DFT results

Cs₂NaInI₄ [P2/m], (001) plane strained biaxially by +2% by PBEsol => lowest optical phonon at the zone centre (negative if imaginary) 16.80 cm⁻¹, mean electronic relative permittivity 3.752, long-wavelength refractive index (mean over directions) 1.937
In₂Al₂NAs₃ [P4̄m2] by PBEsol+D3(BJ)-ATM => lowest optical phonon at the zone centre (negative if imaginary) 53.51 cm⁻¹
B2PAs [Pmc21], +1.2% biaxial strain in the (001) plane by r2SCAN => lowest optical phonon at the zone centre (negative if imaginary) 145.6 cm⁻¹
Ga₄P₂AsSb [P4̄2m] by LDA => lowest optical phonon at the zone centre (negative if imaginary) 69.48 cm⁻¹